First-principles data

We ran r²SCAN on an In atom (bonded to 6 O; 3.55 Å from the defect) at interstitial H (charge -1; as H on metal; nearest metals Zn at 1.6 Å, Ga at 1.7 Å, Zn at 3.0 Å, Zn at 3.2 Å and Ga at 3.3 Å) in am-InGaZnO4 (remark: such values missed their lab check, which had only other elements; a learned potential made the glass; usually not the lowest form at this charge) and found that its ¹¹⁵In C_Q is 235 MHz and its ηQ is 0.77.